{"formula": "gallium telluride (GaTe)", "sg": "P63/mmc", "case": "same cell size and shape as GaSe", "xc": "PBE+D3(BJ)", "mean distance to the nearest neighbour [Å]": 2.478, "mean distance from the Te site to its 3 nearest neighbours [Å]": 2.584}
{"formula": "Ru-Cu-Al compound RuCu9Al2", "sg": "P-3m1", "case": "at 7.5 gigapascals", "xc": "r²SCAN", "change in volume [%]": -4.045}
{"formula": "lead ruthenium oxide (PbRuO3)", "sg": "R3m", "xc": "WC", "remark": "not the ground state", "density of states within about 0.2 eV of the Fermi level [states/eV per atom]": 0.575, "spin polarisation near the Fermi level [%]": -5.15, "largest spin moment on one atom [μB]": 0.974}
{"formula": "ZrTi3Si2Ge2", "sg": "Pmm2", "xc": "r²SCAN", "remark": "doubtful: it includes the strain energy of another functional's geometry", "formation energy [eV/atom]": -0.49}
{"formula": "Ta-W compound TaW6", "sg": "Fmmm", "xc": "GFN1-xTB (tight binding)", "lowest optical phonon at the zone centre (negative if imaginary) [cm⁻¹]": 46.21}
{"formula": "MoSeTe", "case": "sheet, -2.4% biaxial strain in its plane", "xc": "LDA", "remark": "doubtful", "electron affinity [eV]": 4.40}
{"formula": "InGaN2", "sg": "Cm", "case": "+1.6% uniaxial strain along [100], other dimensions held", "xc": "GGA-PBE", "energy relative to the unstrained cell [meV/atom]": 2.509, "uniaxial stress, positive in tension [GPa]": 3.772}
{"formula": "magnesium cadmium zinc oxide (MgCdZn2O4)", "sg": "Amm2", "xc": "r2SCAN+D3(BJ)", "hole mass (harmonic mean over directions) [m_e]": 0.679}